First-principles data

Compound & Symmetry & Case & Method & Result \\
\hline
Pb4GeSe3Te2 & R-3m & - & PBE0 & calculated VBM–CBM gap 1.22 eV \\
CrRh₂Pb & I4/mmm, no. 139 & on the lattice of CrRh2Sn & rSCAN & N(E) within ~0.4 eV of EF 0.481 states/eV per atom; maximum atom-resolved spin moment 2.934 μ_B \\
LaFeN₂ & P3₁21, no. 152 & - & MACE-MPA-0 (machine-learned potential) & ΔEf -0.86 eV per atom \\
Pd5As & C2/m & - & MACE-MPA-0 (machine-learned potential) & ΔEf -0.27 eV per atom \\
Gd₂NBi & P4/nmm, no. 129 & - & PBEsol & mass per unit volume 9.580 g cm⁻³; mean nearest-neighbour distance 2.495 Å; a-axis length 4.556 Å; c lattice constant 8.977 Å; mean first-shell distance ⟨R⟩ for the Gd site 2.348 Å \\
PbMg₄Se₂Te₃ & I4̄m2, no. 119 & - & HSE06 & calculated smallest direct gap 2.353 eV \\
Fe₇Pt & I4/mmm, no. 139 & - & r2SCAN+rVV10 & N(E) within ~0.2 eV of EF 0.376 states/eV per atom; spin polarisation in the vicinity of the Fermi level -33.80 %; maximum atom-resolved spin moment 2.951 μ_B \\
Cd2Zn4S5Te & P3 & -4.5% biaxial strain in the (0001) plane & r2SCAN & electron band mass 0.17 mₑ \\